Calculations on ZrIrIn5 in P4/mmm with DFT (LDA) yield a density of states within about 0.4 eV of the Fermi level of 0.452 states/eV per atom.
With DFT (PBEsol), we obtain for Co1 Ni12 Pd1 Pt2 in Fmm2, No. 42 a density of states within about 0.4 eV of the Fermi level of 1.524 states/eV per atom, a spin polarisation near the Fermi level of -63.77 %, a largest spin moment on one atom of 1.884 μB and an energy of mixing from PtCoNi6 and PtPdNi6 in the Pmm2 structure of -3.153 meV/atom.
With DFT (r2SCAN), we obtain for the neutral calcium vacancy (V_Ca) in Au1 Ca1 Pd1 in C2/m, No. 12 (cell size N_atoms = 36) a density of states within about 0.4 eV of the Fermi level of 0.341 states/eV per atom.
Calculations on the neutral selenium vacancy (V_Se) (site 4 of 4) in Pt2 Se8 Sn1 Ti1 in C2/m, No. 12 (cell size N_atoms = 24) with DFT (r2SCAN) yield a density of states within about 0.4 eV of the Fermi level of 0.229 states/eV per atom.
With DFT (PBEsol), we obtain for Ag3 Au3 Ga2 In1 Y3 in Imm2, No. 44 a density of states within about 0.4 eV of the Fermi level of 0.363 states/eV per atom and a highest zone-centre vibration of the computed cell of 189.3 cm⁻¹.
With DFT (r2SCAN), we obtain for substitutional titanium on the hafnium site (Ti_Hf) in Ca1 Hf1 Ir1 in P4/nmm, No. 129 (1 out of 8) a density of states within about 0.4 eV of the Fermi level of 0.870 states/eV per atom.
Calculations on S5 Se3 Sn3 W1 in Cm, No. 8 with DFT (PBEsol) yield a density of states within about 0.4 eV of the Fermi level of 0.409 states/eV per atom.
With HSE12s, we obtain for a neutral Zn vacancy in Zr3ZnIn2 in P4/mmm (24-atom cell) a density of states within about 0.4 eV of the Fermi level of 0.605 states/eV per atom.
With DFT (PBEsol), we obtain for substitutional boron on the carbon site (B_C) in Ag1 C2 Ga1 V4 in P-6m2, No. 187 (1 out of 8) a density of states within about 0.4 eV of the Fermi level of 0.566 states/eV per atom.
Calculations on a lead substitutional (Pb_Ti) (14-fold site) in omega-phase Ti (1 out of 36) with hybrid DFT (HSE06) (remark: doubtful: the average over energy may be far from the value at the Fermi level itself, and can even change the other way) yield a density of states within about 0.4 eV of the Fermi level of 0.641 states/eV per atom.
Calculations on a neutral rhodium-on-lanthanum antisite defect (Rh_La) in La1 Rh1 Sn5 in P4/mmm, No. 123 (cell size N_atoms = 28) with HISS yield a density of states within about 0.4 eV of the Fermi level of 0.339 states/eV per atom.
Calculations on a neutral Ga vacancy (next to 6 Ga, 3 Nb and 3 Zr) in Zr3NbGa2C2 in P3m1 (32-atom cell) with DFT (r2SCAN) yield a density of states within about 0.4 eV of the Fermi level of 0.420 states/eV per atom.